First-principles data

[DFT (r2SCAN)] low-density a-InGaZnO4 (ρ = 4.75 g/cm³), O vacancy (charge +1; the missing O was bonded to 3 In and 1 Ga; nearest metals In at 2.3 Å, Ga at 2.3 Å, In at 2.4 Å, In at 2.5 Å and In at 3.6 Å) (remark: not checked against measurements; a learned potential made the glass; this form is never the stable one in HSE06): rms EPR linewidth ΔB_rms (whole pattern, In, Ga and H hyperfine structure) = 267.1 mT, residual In, Ga and H hyperfine-induced ESR width without the dominant nucleus (SD of the full spectrum about its centre) = 103.6 mT, spin participation ratio (as a fraction of a cell of about 170 atoms) = 0.062